Simulation summary

monoclinic PdAu (space group C2/m) / DFT-r2SCAN / unscreened plasma energy of free electrons 5.58 eV / least unscreened plasma energy over polarisations 5.20 eV / lowest plasmon 23.37 eV / plasmonic quality −ε1/ε2 at 633 nm 0.47 / sunlight absorbed by an opaque piece 35 % / daylight through a 10 nm film 27 %
rhombohedral Y8C3NSe3 (space group R-3m) / DFT-r2SCAN / unscreened plasma energy of free electrons 2.42 eV / least unscreened plasma energy over polarisations 2.00 eV / lowest plasmon 13.34 eV / sunlight absorbed by an opaque piece 69 % / daylight through a 10 nm film 48 % / width of hyperbolic range 0.00 eV